DFT results

[PET-OMat-S (machine-learned potential)] rhombohedral Al5N2PAs2 (space group R3m): V/N = 17.3 Å³/atom
[GFN1-xTB (tight binding)] orthorhombic ordered GaP0.8Sb0.2 (space group Imm2), (100) biaxial strain, ε = -0.5%: min. optical phonon freq. at Γ (imag. as negative) = 41.03 cm-1
[GGA-PBEsol] rhombohedral barium hexafluorotitanate (BaTiF6) (space group R-3m): theoretical minimum direct energy gap = 4.676 eV
[HISS] orthorhombic tantalum phosphide (TaP) (space group Pnma): min. optical phonon freq. at Γ (imag. as negative) = 95.55 cm-1
[rigid-ion Morse (force field)] MgNiO2 (space group I41/amd), +1% biaxial strain in the (001) plane (remark: not the ground state; without LO-TO splitting): highest Γ-point phonon frequency = 663 cm-1
[HSE06 hybrid DFT] Zn2SSe (space group P-4m2), at 4.5 GPa: theoretical VBM–CBM gap = 2.95 eV
[r2SCAN meta-GGA] Ti3Cu (space group I4/mmm): DOS within ~0.2 eV of E_F = 1.384 states/eV per atom, mean Fermi speed = 1.909 10⁵ m/s, direction-averaged Drude plasma frequency = 3.770 eV, bare in-plane plasma frequency ω_p,ab = 4.080 eV, c-axis Drude plasma frequency = 3.058 eV, directionally averaged resistivity–mean free path product = 9.130 10⁻¹⁶ Ω m²
[DFT-LDA] triclinic phosphorus trichloride (PCl3) (space group P-1): V/N = 24.5 Å³/atom
[optB88-vdW] hexagonal AuHf4C2S (space group P-6m2): DOS within ~0.2 eV of E_F = 0.531 states/eV per atom
[HISS] cubic trimanganese silicide (Mn3Si) (space group Pm-3n) (remark: doubtful; without LO-TO splitting): highest Γ-point phonon frequency = 367 cm-1
[GGA-PBEsol] orthorhombic Sn7C (space group Pmm2): E_f = 0.36 eV/atom
[PET-OMAD-S (machine-learned potential)] monoclinic Zn2CdMgTe3Se (space group Cm): E_f = -0.55 eV/atom
[MACE-MPA-0 (machine-learned potential)] hexagonal PbMnY (space group P6_3/mmc): single-crystal elastic constant C44 = 38.52 GPa, ν_H = 0.256, speed of sound (longitudinal, polycrystalline) = 3.690 km s⁻¹, shear sound speed (polycrystalline) = 2.113 km s⁻¹, Debye temperature Θ_D from the average sound velocity = 244.6 K
[HSE06 hybrid DFT] hexagonal Al3Pd2La (space group P6/mmm): DOS within ~0.2 eV of E_F = 0.386 states/eV per atom
[GGA-PBEsol] tetragonal Ta3Si2 (space group P4/mbm): Debye temperature Θ_D from the average sound velocity = 414.6 K
[MS-B86bl] tetragonal BiHfTi2 (space group P4/mmm): V/N = 20.0 Å³/atom